r2SCAN run on interstitial B at the coincidence interface of tetragonal MoSi2(110) with N-terminated wurtzite AlN(000-1), most stable interstitial site, one solute atom per 0.71 nm², matched at 4:9 surface cells, rotated by 0.1°, AlN strained by -2.8% and -3.1% (remark: not checked against measurements; an idealized interface, with no sites tried inside the AlN) finished: segregation energy relative to an interstitial site in bulk MoSi2 (negative = favourable) = -2.42 eV